compound  case  theory  net restoring force F acting on the recoiling SiCl at 12.22 fs [eV/Å]  net restoring force F acting on the recoiling SiCl at 23.82 fs [eV/Å]  net restoring force F acting on the recoiling SiCl at 36.7 fs [eV/Å]  net restoring force F acting on the recoiling SiCl at 54.3 fs [eV/Å]  net restoring force F acting on the recoiling SiCl at 74.1 fs [eV/Å]  net restoring force F acting on the recoiling SiCl at 96.1 fs [eV/Å]
Si0.5Ge0.5 (100) (2×1) dimer-reconstructed surface, one H per dimer atom, partly Cl-substituted (4.9 Cl/nm² in place of H)  recoil ejection of SiCl from the surface, 1.22 nm² cell, 0 K, one simulation of a 7.965 eV kick along the outward normal to the whole SiCl unit, which is anchored by 3 Si-Ge bonds and whose Si sits 2.03 Å below the top atom  r2SCAN molecular dynamics  3.39  4.07  2.35  1.31  0.95  0.81